First-principles data

Task: estimate the r2SCAN result for an isolated 4.96 nm thick (010) slab of TiSi₂ [Cmcm, No. 63] (36-atomic-layer slab, Si-terminated on both sides, unrelaxed spacing of 1.99 Å to the subsurface Ti layer) (remark: not checked against measurements).
Answer: formation energy per atom relative to the bulk compound at 0 K (chemical potential of excess atoms taken from silicon in the diamond structure) 0.069 eV/atom and surface energy per nominal area at 0 K (excess atoms referenced to diamond-cubic Si) 1.92 J/m^2

Task: estimate the TASK result for an O-vacancy defect with NH added, near the a-HfO₂/a-InGa₃Zn₂O₈ heterointerface (d_int = 0.2 Å (in a-HfO₂, from interface #1)) (remark: one site in one model; one charge is only metastable; the glass itself may hold the carrier; the passivant doesn't stay bonded at the defect; includes a wider rearrangement of the stack; the same calculation in HSE06 missed its lab check).
Answer: defect level (+6/+5) above EV of a-InGa₃Zn₂O₈ 0.22 eV

Task: estimate the ωB97M-V//r²SCAN+rVV10 result for the ligand transfer F* + PCl3 → Cl* + PFCl2, which hands Cl to a top Hf atom (originally bonded to 5 F and 3 O) on fluorinated (1̄11) surface of monoclinic HfO₂ with 18.3 F atoms per nm² (surface area of 1.31 nm² per cell) (remark: not checked against measurements; other bonds change too; the product has a lower form; the starting site has a lower form; the surface is metastable, as it has a lower form).
Answer: energy change of reaction, separated reactants to products after desorption 0.87 eV and desorption energy of the product molecule 0.89 eV

Q: What does DD-r²SCAN + one-dimensional multiphonon theory with HSE06 coupling give for Mg on Si's site next to a vacancy of Si in 4H-SiC [P63mc] (on the quasi-cubic site of Si and the quasi-cubic site of Si, net spin 0 μB at charge 0 and 1 μB at charge -1, in a metastable form at charge 0) (remark: the same atoms are lower as another defect; may be a broken-symmetry spin state; from an extrapolated curve; near or past the s-wave limit, so it only shows fast capture; depends on where the coupling is taken; such values missed their lab check badly, and real capture can be far faster)?
A: The direct multiphonon hole capture cross-section at 300 K, charge state -1 is 3.4e-14 cm².

Q: What does optB88-vdW on rev-vdW-DF2 geometries give for an ordered monolayer of the thiol C6H6S (R-SH → RS* + ½ H2, R = phenyl) on clean TiC(100) surface (coverage 3.06 molecules nm⁻², 2 per surface cell) (remark: this kind of calculation missed its lab check; such changes were mostly too negative; noisy by about 0.05 eV)?
A: The ΔΦ is -1.43 eV.

Q: What does HISS give for interstitial H near the SiO₂/Al₀.₂₅Ga₀.₇₅N interfaces on both polar faces (3.6 Å into amorphous SiO₂ from interface 2 (N face, (0001̄), of Al₀.₂₅Ga₀.₇₅N against SiO₂), bonded to 1 O at charge +1 and to 1 Ga at charge -1, EF at the Al₀.₂₅Ga₀.₇₅N VBM, vs. H₂ molecules) (remark: one site in one model; includes a wider rearrangement of the stack; not checked against measurements)?
A: The formation energy (q = -1) is 3.97 eV.

Q: What does HSE06 ΔSCF give for a C atom (bonded to 4 Si at 1.86 to 1.90 Å; 3.2 Å from the defect's centre; 6.8 Å into the 4H-SiC from the other interface) at Si on C's site (charge 0; 6.8 Å into the 4H-SiC from the interface) in a stack of SiO₂/4H-SiC(112̄0) (remark: atoms' shifts narrowly missed their lab check; one small model of the interface)?
A: The C 1s core-level shift (CLS) referenced to the average binding energy inside the 4H-SiC with the defect absent is 0.00 eV.

Task: estimate the HSE06 on r²SCAN geometries result for an H atom (neighbours Zn at 1.66 Å (which has 4 O), Ga at 1.76 Å (4 O); nearest O at 2.41 and 2.41 Å) at interstitial H (charge -1; as H on metal; nearest metals Zn at 1.7 Å, Ga at 1.8 Å, Zn at 2.6 Å, Ga at 2.7 Å and Zn at 2.7 Å) in a-GaZnO (Ga:Zn = 1:1) (remark: such values missed their lab check, which had only other elements; a learned potential made the glass; usually not the lowest form at this charge; the sign means little, as η is near 1).
Answer: NQCC C_Q for ²H 0.046 MHz and asymmetry ηQ of the quadrupole coupling tensor 0.95

Q: What does transition-state theory on PBEsol with r²SCAN+rVV10's prefactor give for Ir/Ag(100) (single adatom) (remark: the same calculation in r2SCAN+rVV10 missed its lab check on barriers; functionals disagree on its spin; the prefactor is assumed, and may be tenfold off)?
A: The exchange frequency per pathway with a surface atom at 25 °C is 230000 s⁻¹, the exchange frequency per pathway with a surface atom at 100 °C is 6.2e+06 s⁻¹, the exchange frequency per pathway with a surface atom at 250 °C is 2.7e+08 s⁻¹ and the exchange frequency per pathway with a surface atom at 400 °C is 2.2e+09 s⁻¹.

Task: estimate the PBE0-D3(BJ)//ωB97X-D3(BJ) result for the gas-phase ion-pair formation e⁻ + Mo(CO)₅(thf) → Mo(CO)₅⁻ + THF⁺ + e⁻ (thf: tetrahydrofuran) (remark: not checked against measurements).
Answer: 0 K thermochemical threshold energy 8.13 eV

Q: What does r²SCAN+rVV10//rev-vdW-DF2 give for the reaction SiH2Cl2* → SiH2Cl* + Cl* on Ni/Si-terminated NiSi(111) precovered with 1.9 (EtCp) per nm² (1.54 nm² cell) (remark: the same calculation in rev-vdW-DF2 missed its lab check on clean surfaces' barriers; an adsorbed state may be short-lived; only an estimate, as no saddle converged; the top lies below the separated reactants or products)?
A: The activation energy from the adsorbed reactant is -0.04 eV.

Q: What does HSE06 band edges on the r²SCAN+rVV10 line-up give for a short-circuited SrVO₃(001)/ZrO₂(001)/SrVO₃(001) capacitor with a polar Pca2_1 film and SrO-terminated electrodes (8 cation planes, electrodes of cubic perovskite SrVO₃ strained to the film lattice, abrupt interfaces and one polar domain, P referenced to centrosymmetric cubic fluorite) (remark: this method missed its lab check; the electrode is strained by up to 6.3%; sensitive to spin)?
A: The electron barrier height for polarization directed away from the interface is 1.85 eV, the electron Schottky barrier height with polarization pointing toward the interface is 2.42 eV, the hole barrier height for polarization directed away from the interface is 3.69 eV and the p-type SBH (polarization into the interface) is 3.12 eV.

Q: What does r²SCAN with a full core hole give for an O atom (of a hydroxyl; neighbours Zn at 1.92 Å (which has 4 O), Zn at 2.07 Å (4 O), Zn at 2.09 Å (4 O); H at 0.997 Å; 1.0 Å from the defect) at interstitial H (charge +1; as a hydroxyl; nearest metals Zn at 2.3 Å, Zn at 2.4 Å, Zn at 2.5 Å, Zn at 2.7 Å and Zn at 3.0 Å) in a-GaZnO (Ga:Zn = 1:5) (remark: such values missed their lab check; a learned potential made the glass)?
A: The O K-edge NEXAFS onset shift referenced to the same atom without the defect is 1.93 eV and the centre-of-gravity shift of the O K-edge absorption spectrum with respect to the same atom in the defect-free cell is 1.22 eV.

Q: What does harmonic transition-state theory on r²SCAN+rVV10//rev-vdW-DF2 give for the reaction Ti(N(CH3)2)2Cl2* → Ti(CH3NCH2)(N(CH3)2)Cl2* + H* on Al-terminated γ-TiAl(110) precovered with 6.6 H per nm² (1.37 nm² cell) (remark: the same calculation in rev-vdW-DF2 missed its lab check on clean surfaces' barriers; the layer has a lower arrangement that the search missed; the energy of spin polarization is rev-vdW-DF2's; counts from the reactant's rearranged layer; the top may be too high, as its layer is in a higher form than the reactant's; the slab's lower magnetic state isn't used; may be too fast, as any rise to the separated fragments isn't counted)?
A: The log10 of the reactive sticking coefficient at 300 °C, neglecting site blocking by the layer is 0.0.

Task: estimate the r²SCAN+rVV10 result for a C atom (in C5H2F6O2; bonded to O and 2 C) of reacted hexafluoroacetylacetone (enol) (inserted into a surface Ge-Si bond) on Si0.5Ge0.5(100), with OH on each dimer's Si and H on its Ge, on alternate sides of the row (coverage 0.82 per nm²) (remark: one random arrangement of the alloy; other products may be lower).
Answer: C–O bond length 1.34 angstrom, length of the shortest carbon–carbon bond 1.34 angstrom, d_max(C–C) 1.51 angstrom and perpendicular height above the outermost heavy atom of the adsorbate-free substrate 1.7 angstrom

Task: estimate the HSE06//r²SCAN+rVV10 result for the reaction HCl(g) → HCl(surface, split or whole) on hydroxylated monoclinic ZrO2(001), with 7.5 bridging OH per nm², after adsorbing 7.5 HCl per nm² (1.07 nm² cell) (remark: not checked against measurements; a rebuilt layer, which a real surface needn't reach).
Answer: mean reaction energy between zero coverage and this coverage -0.74 eV and average reaction energy from 5.6 per nm² to this coverage -0.25 eV